Simulation summary

According to SevenNet-0 (machine-learned potential), Ag4Al3Cu (P2/m) has a minimum optical phonon frequency ω_min at the Γ point (imaginary modes negative) of 15.53 cm^-1.
At the DFT-PBEsol level, MnCo2Ni9 (P4/mmm) shows a minimum optical phonon frequency ω_min at the Γ point (imaginary modes negative) of 115.4 cm^-1.
At the DFT-r2SCAN level, HgMgS2 (C2/c) shows a minimum optical phonon frequency ω_min at the Γ point (imaginary modes negative) of 19.11 cm^-1.
According to PET-OMat-S (machine-learned potential), FeGd3In (Pm-3m) has a minimum optical phonon frequency ω_min at the Γ point (imaginary modes negative) of 44.59 cm^-1.